Computed values

r2SCAN+D3(BJ)-ATM run on monoclinic ordered Hg0.6Zn0.4Te in Cm, monoclinic, Ga_{Zn}, 1-in-6 replacement finished: calculated energy gap between occupied and unoccupied states = 0.000 eV
r²SCAN run on GaAlS3 in Cmc21, sheet, 2 layers finished: EA = 3.69 eV